Calculated properties

| crystal | case | theory | remark | min. d(Mo–Mo), intracluster [Å] | distance to the nearest surface O atom [Å] | net Bader charge of the cluster [e] | net Hirshfeld spin moment of the cluster [Bohr magnetons] | adhesion energy of the cluster to the support, without cluster relaxation energy (positive = attractive) [eV] |
|---|---|---|---|---|---|---|---|---|
| Mo_3 cluster on the clean α-Al<sub>2</sub>O<sub>3</sub>(0001) surface | lowest-energy 2D structure, lying flat | r2SCAN+rVV10 | the flat form isn't level | 2.20 | 2.19 | 0.54 | 0.1 | 5.24 |